DFT results

[r2SCAN meta-GGA] cubic yttrium(III) oxide (Ia-3), Ge_Y-Ge_Y complex, charge state 0, Y site with 6 O neighbours at 2.25–2.33 Å and Y site with 6 O neighbours at 2.28 Å (remark: such values missed their lab check, which had only other elements): initial-state Y 3d binding-energy shift from the perfect crystal (one atom 2.8 Å from the defect's centre) = 0.10 eV, initial-state Y 3d binding-energy shift from the perfect crystal (one atom 4.7 Å from the defect's centre) = -0.05 eV, initial-state Y 3d binding-energy shift from the perfect crystal (one atom 4.9 Å from the defect's centre) = -0.10 eV, initial-state Y 3d binding-energy shift from the perfect crystal (one atom 5.1 Å from the defect's centre) = 0.43 eV, initial-state Y 3d binding-energy shift from the perfect crystal (one atom 5.4 Å from the defect's centre) = -0.01 eV